Computed values

Compound & Symmetry & System & Method & Cleavage energy Ecl [J/m2] \\
\hline
GaSnTe & R-3m & two-dimensional crystal, number of layers: 1 & vdW-DF3-opt1 & 0.27 \\
In3Ga3SSe5 & Cm & two-dimensional crystal, 2-layer slab & HSE06+D3 & 0.19 \\
MgPb2I6 & C2/m & two-dimensional crystal, number of layers: 1 & HSE06+D3 & 0.12 \\
PbSnSe2 & R3m & two-dimensional crystal, number of layers: 1 & r²SCAN+rVV10 & 0.83 \\